Computed values

ordered W0.5Mo0.5Te0.5Se1.5 in Pmn21, (010) facet by r²SCAN => surface energy 0.0 J/m²
antimony triazide in P-1, (1-10) facet by r2SCAN+rVV10 => surface energy 0.2 J/m²
Sm3Ni3Sb4 in I-43d, (411) facet, spin-restricted by r²SCAN => surface energy 1.1 J/m²
indium phosphate in Pnma, (110) facet by r²SCAN => surface energy 0.8 J/m²
Mg2RuO4 in P4122, (001) facet by r²SCAN (remark: may be polar) => surface energy 1.5 J/m²
Li2AgAuO2 in Fmmm, (001) facet by r²SCAN => surface energy 0.5 J/m²
PrCoGe2 in Cmcm, (131) facet by r²SCAN => surface energy 1.1 J/m²
Pt2SnO6 in P-31m, (0001) facet by r2SCAN+rVV10 => surface energy 0.2 J/m²
Pb6Sc7Hf8N12 in P-31m, (0001) facet by r²SCAN => surface energy 0.1 J/m²
α-cesium molybdate in Pnma, (001) facet by r²SCAN => surface energy 0.2 J/m²
MnCo6Ni6B in R-3, (0001) surface by r²SCAN => surface energy 2.2 J/m²
CrZr2VN4 in Cm, (511) facet by r²SCAN => surface energy 1.5 J/m²